Calculated properties

formula  space group  case  theory  remark  result
Ba3GeO5  P-43m  -  SevenNet-l3i5 (machine-learned potential)  -  bulk modulus 71 GPa
ordered W₀.₅Mo₀.₅Pt  Pmmm, #47  -  DFT (PBEsol)  -  bulk modulus 316 GPa
CoIn₄  Pm-3m, #221  -  DFT-LDA  doubtful: it includes the strain energy of another functional's geometry  formation energy 0.07 eV per atom
In4Ga2As3PSb2  P1  -  HSE06 hybrid DFT  -  volume 28.0 Å³ per atom
KMgN₃O₆  R3, #146  -  PBE0  -  calculated smallest direct gap 5.379 eV
IrKS₂  P-3m1, #164  -  PBEsol on HSE06 bands + spin-orbit coupling  -  electron mobility at 300 K (mean over directions) 102.3 cm²/(V s); electron mobility at 300 K (in the basal plane) 127.4 cm²/(V s); electron mobility at 300 K (along c) 52.07 cm²/(V s); hole mobility at 300 K (mean over directions) 22.43 cm²/(V s); hole mobility at 300 K (in the basal plane) 26.43 cm²/(V s); hole mobility at 300 K (along c) 14.44 cm²/(V s)
Cl₂F₂PdRb₂  Pmm2, #25  -  PET-MAD-S 1.6 (machine-learned potential)  -  lowest optical phonon at the zone centre (negative if imaginary) 70.97 cm⁻¹
Sn2CN4  Aea2  -1.2% uniaxial strain along [001]  r2SCAN meta-GGA  -  longest distance from N to its first shell of neighbours 2.040 Å; mean transverse strain 0.067 %
NiW₂  Cmmm, #65  in the unit cell of W₂Mo  HSE06 hybrid DFT  -  lowest optical phonon at the zone centre (negative if imaginary) -77.71 cm⁻¹
AsIS  C2/m, #12  -  DFT-LDA  without LO-TO splitting  highest zone-center phonon frequency 354 cm⁻¹
ordered Sr₀.₅Ca₀.₅O₂  C2, #5  -  r2SCAN meta-GGA  -  lowest optical phonon at the zone centre (negative if imaginary) 132.0 cm⁻¹; mean electronic relative permittivity 3.137; long-wavelength refractive index (mean over directions) 1.771
SbGaF6  R-3  on the lattice of SbAlF6  WC  without LO-TO splitting  highest zone-center phonon frequency 553 cm⁻¹
MoV₄  R-3m, #166  -  AM05  -  lowest optical phonon at the zone centre (negative if imaginary) 215.4 cm⁻¹
Al₃Cu₃NbTa  P4mm, #99  (001) biaxial strain, ε = +3%  PET-OMAD-S (machine-learned potential)  -  volume 14.9 Å³ per atom
Mg₄NiZn₃  P4/mmm, #123  -  DFT (PBEsol)  -  volume 16.3 Å³ per atom
NbZn2Ga  P4/mmm  -0.75% uniaxial strain along [100]  DFT (PBEsol)  without LO-TO splitting  highest zone-center phonon frequency 257 cm⁻¹
Mg3Zn2O5  C2/m  +1.5% biaxial strain in the (010) plane  MACE-MPA-0 (machine-learned potential)  without LO-TO splitting  highest zone-center phonon frequency 511 cm⁻¹
chalcopyrite BeN₂Si  -  (110) biaxial strain, ε = +2%  HSE06+BSE  -  refractive index at 589 nm with excitons 2.187
I₃Sc  R-3, #148  (0001) biaxial strain, ε = -1.5%  PET-OMat-S+D3(BJ) (machine-learned potential)  without LO-TO splitting  highest zone-center phonon frequency 260 cm⁻¹
Br₄K₂Pb  C2/m, #12  -  optPBE-vdW  doubtful: it relaxed to a cell whose proportions differ from the given one's by over 8%; without LO-TO splitting  highest zone-center phonon frequency 134 cm⁻¹
AgHfPd₂  P4/mmm, #123  -  r2SCAN meta-GGA  -  formation energy -0.57 eV per atom
F₆FeK  R-3m, #166  -  r2SCAN+rVV10  -  calculated band gap 2.03 eV
Pb₃STe₃Zn  Amm2, #38  -  r2SCAN meta-GGA  doubtful  hole mass (harmonic mean over directions) 0.640 m_e
Lu3Ni2Au  P4/mmm  -  HISS  -  calculated band gap 0.00 eV
orthorhombic GeNi  -  -1% uniaxial deformation along [001]  DFT (PBEsol)  -  lowest optical phonon at the zone centre (negative if imaginary) 106.5 cm⁻¹
K2Na2Mg3ZnP4  Fmm2  -  PET-MAD-S 1.6 (machine-learned potential)  -  shear modulus (Hill average) 19.08 GPa; Young's modulus (Hill average) 47.82 GPa; highest zone-centre vibration of the computed cell 358.5 cm⁻¹; energy of mixing from KNaMg2P2 and KNaZn2P2 in the P4mm structure -0.168 meV/atom; Poisson's ratio (Hill average) 0.253; longitudinal speed of sound in a polycrystal 4.945 km/s
EuIO₄P₂  P4/mmm, #123  -  r2SCAN meta-GGA  -  formation energy -1.42 eV per atom
RuSi₂  I4/mcm, #140  in the unit cell of CoSi₂  HSE06 hybrid DFT  without LO-TO splitting  highest zone-center phonon frequency 565 cm⁻¹
Y2ZrC2N  C2/m  -  r2SCAN meta-GGA  -  density of states within about 0.4 eV of the Fermi level 0.409 states/eV per atom; highest zone-centre vibration of the computed cell 586.2 cm⁻¹; energy of mixing from Y2ZrN3 and Y2ZrC3 in the P-3m1 structure -5.187 meV/atom
Al₆AsP₂Sb₃  P3m1, #156  (11-20) biaxial strain, ε = +1.5%  r2SCAN meta-GGA  -  calculated band gap 0.57 eV
KLiMoO₄  I-4, #82  in the unit cell of LiAgMoO₄  DFT (PBEsol)  -  lowest optical phonon at the zone centre (negative if imaginary) -50.29 cm⁻¹; mean electronic relative permittivity 2.760; long-wavelength refractive index (mean over directions) 1.661; birefringence (extraordinary less ordinary index) 0.017
Zr2Br5Cl  Amm2  -  HSE06+D3(BJ)  -  calculated band gap 0.95 eV